First-principles data

When a sheet of SnPtSe4 is calculated with rev-vdW-DF2, the electron affinity is 4.82 eV.

When SnGe2O6 in C2 is calculated with rigid-ion Morse (force field), the Voigt–Reuss–Hill shear modulus is 13.58 GPa, the Hill Young's modulus E_H is 27.85 GPa, the ν_VRH is 0.025, the longitudinal acoustic velocity (polycrystalline average) is 2.759 km/s, the aggregate shear-wave velocity V_S is 1.926 km/s and the elastic Debye temperature θ_D is 237.1 K.

When tetragonal Pb2BiTaO6 in P4/mmm (pressure: 9 GPa) is calculated with DFT-PBE, the unit-cell parameter a is 4.170 angstrom, the lattice constant c is 8.387 angstrom, the density is 10.25 g/cc, the average nearest-neighbor distance is 2.210 angstrom, the min. O–1NN distance is 1.931 angstrom and the maximum distance from O to its first-shell neighbors is 2.085 angstrom.

We ran DFT-PBE on orthorhombic Hf3N2O3 in Cmcm (-2.25% strain along the [100] axis, no transverse cell relaxation) and found that its harmonic average of the effective mass of holes over crystal directions is 0.882 mₑ.

We ran DFT-PBE on orthorhombic TiMo in Cmmm and found that its unit-cell parameter a is 3.178 angstrom, its lattice parameter b is 4.667 angstrom, its lattice constant c is 4.300 angstrom, its density is 7.489 g/cc, its average nearest-neighbor distance is 2.673 angstrom and its min. Ti–1NN distance is 2.673 angstrom.

We ran DFT-r2SCAN on a freestanding sheet of MnBi2Te4 and found that its minimum optical phonon frequency ω_min at the Γ point (imaginary modes negative) is 24.99 cm-1.

Experiment gives K2SnBr6 (phase not stated) a formation enthalpy of -1218 kJ/mol (298 K). When tetragonal K2SnBr6 in P4/mnc is calculated with DFT-r2SCAN, the formation enthalpy is -1.48 eV per atom.

We ran CHGNet 0.3.0 (machine-learned potential) on BaSc2HfO6 in P4/mmm and found that its minimum optical phonon frequency ω_min at the Γ point (imaginary modes negative) is -197.4 cm-1.

We ran MACE-MPA-0 (machine-learned potential) on ZnV2Se4 in Fd-3m (remark: without LO-TO splitting) and found that its highest-frequency Γ mode without LO–TO splitting is 235 cm-1.

When HfPtS2Se2 in Pm (-1% uniaxial strain along [010]) is calculated with PBE+D3(BJ), the maximum distance from Hf to its first-shell neighbors is 2.714 angstrom.

When brownmillerite Ba2In2O5 is calculated with RPBE (remark: doubtful: it includes the strain energy of another functional's geometry), the formation enthalpy is -1.86 eV per atom.

We ran SevenNet-0 (machine-learned potential) on MnNiP in P-62m (-1.2% biaxial strain in the (0001) plane) and found that its E_strain is 2.836 meV/atom and its mean in-plane stress σ_∥ (positive = tensile) is -3.386 GPa.